- CH3NC(CH3)NCH* + O* → CH3NC(CH3)NC* + OH* on Ru(10-15): harmonic transition-state theory on rev-vdW-DF2 (remark: this method missed its lab check on barriers) log10 of the forward rate constant in s⁻¹ (200 °C, per site at unit coverages) 0.1, log10 of the forward rate constant in s⁻¹ (300 °C, per site at unit coverages) 2.5, log10 of the forward rate constant in s⁻¹ (400 °C, per site at unit coverages) 4.2, log10 of the backward rate constant in s⁻¹ (300 °C, per site at unit coverages) 1.1